Computed values

At the level of a mean-field microkinetic model on optB88-vdW//rev-vdW-DF2 (worse than guessing on published processes), thermal ALD of Ru on Ru(10-15) from Ru(dmpd)2, then O3 (doses: 10 Pa for 2 s then 100 Pa for 10 s, with 5 s purges, dmpd: 2,4-dimethylpentadienyl) (remark: this model missed its lab check; every site acts as a step edge in the model; the precursor already loosens a ligand as it lands; the model has no sink for the precursor's carbon, so any that stays limits growth; saturation is unsure, as dense layers rebuild the surface; self-limited growth) shows a net Ru atom uptake per ALD cycle at 300 °C of 2.7 atoms/nm² and a net Ru atom uptake per ALD cycle at 400 °C of 1.9 atoms/nm².